Calculated properties

RbBi5Nb4O18 (Cm), (010) surface
functional: r²SCAN+rVV10
remark: from the mean of two faces 2.8 eV apart
χ (semilocal DFT): 2.53 eV
E_vac − E_VBM (semilocal DFT): 5.66 eV

orthorhombic SnSe₂ (stannic selenide) (Fdd2, #43), (111) surface
functional: r²SCAN+rVV10
χ (semilocal DFT): 4.36 eV
E_vac − E_VBM (semilocal DFT): 6.19 eV
observed: SnSe2 (P-3m1): electron affinity = 5.18 eV (n-type)

orthorhombic lanthanum dititanate (Cmc2₁, #36), (010) surface
functional: r²SCAN+rVV10
χ (semilocal DFT): 3.61 eV
E_vac − E_VBM (semilocal DFT): 6.85 eV

orthorhombic TiGeO₄ (Cmmm, #65), (100) surface
functional: r²SCAN+rVV10
χ (semilocal DFT): 6.09 eV
E_vac − E_VBM (semilocal DFT): 7.80 eV

orthorhombic SiSe (silicon monoselenide) (Cmc2₁, #36), (010) surface
functional: r²SCAN+rVV10
χ (semilocal DFT): 4.24 eV
E_vac − E_VBM (semilocal DFT): 4.85 eV

rhombohedral Mg₃TeO₆ (magnesium orthotellurate) (R-3, #148), (11-20) surface
functional: r²SCAN+rVV10
remark: about 0.6 eV more on a face of like energy
χ (semilocal DFT): 1.75 eV
E_vac − E_VBM (semilocal DFT): 6.04 eV

monoclinic SbB₃O₆ (C2, #5), (20-1) surface
functional: DFT-r2SCAN
χ (semilocal DFT): 3.17 eV
E_vac − E_VBM (semilocal DFT): 7.73 eV

tetragonal ZrOTe (P4/nmm, #129), (001) surface
functional: r²SCAN+rVV10
χ (semilocal DFT): 4.52 eV
E_vac − E_VBM (semilocal DFT): 5.26 eV

BaNb2O6 (Fm-3m), (100) surface
functional: DFT-r2SCAN
remark: the crystal distorts in a learned potential
χ (semilocal DFT): 3.44 eV
E_vac − E_VBM (semilocal DFT): 5.31 eV

rhombohedral AgBiS₂ (silver bismuth sulphide) (R-3m, #166), (10-14) surface
functional: r²SCAN+rVV10
χ (semilocal DFT): 3.78 eV
E_vac − E_VBM (semilocal DFT): 4.48 eV

orthorhombic zinc tantalum nitride Zn₂TaN₃ (Cmc2₁, #36), (100) surface
functional: r²SCAN+rVV10
χ (semilocal DFT): 3.23 eV
E_vac − E_VBM (semilocal DFT): 5.86 eV

orthorhombic GeAsSe (Pnna, #52), (001) surface
functional: r²SCAN+rVV10
χ (semilocal DFT): 4.12 eV
E_vac − E_VBM (semilocal DFT): 5.67 eV